Simulation summary

BaBiSbO4 in C2/m was studied in PBEsol+D3 (remark: doubtful: it includes the strain energy of another functional's geometry), where its ΔE_mix vs. C2/m BaBi2O4 and C2/m BaSb2O4 equals -0.744 meV/atom.